First-principles data

[r2SCAN+rVV10] 0.5 ML O(3-fold hollow)/Mo(110)-(2×1), surface Mo atom (bonded to 2 O and 10 Mo, and to O of the adsorbate; 1.1 Å below the adsorbate-free surface's top heavy atom) beside intact adsorbed Hf(OMe)4, at a coverage of 0.89/nm²: shortest bond length Mo-O = 2.05 Å, longest bond length Mo-O = 2.15 Å, shortest bond length Mo-Mo = 2.52 Å, longest bond length Mo-Mo = 3.28 Å, bond length Mo-O (to the adsorbate) = 2.36 Å